Task: estimate the HSEsol result for HfZrSi2O8 [I-4m2] (remark: doubtful: it includes the strain energy of another functional's geometry).
Answer: alloy formation enthalpy from the I41/amd parent compounds HfSiO4 and ZrSiO4 0.617 meV/atom